Computed values

At the B3LYP-D4/C-PCM level, the second intermediate in the aqueous cleavage of the Si-Si bond of SiF3-SiF3 (a cluster model of silicon) by water (3 further explicit waters, in pure water, associative path; at this point: adduct) shows a distance between the central Si and the leaving Si of 2.342 Å, a length of the new Si-O bond of 1.676 Å and a ∠(new ligand–central atom–leaving group) of 120 deg.

At the B3LYP-D4/C-PCM level, the second intermediate in the aqueous cleavage of the Si-Si bond of Si(NH2)3-SiH3 (a cluster model of silicon-rich nitride) by OH⁻ (3 further explicit waters, etchant at 1 mol/L, associative path; at this point: with the bond broken and a new group on the center) shows a distance between the central Si and the leaving Si of 4.360 Å, a length of the new Si-O bond of 1.650 Å and a ∠(new ligand–central atom–leaving group) of 41 deg.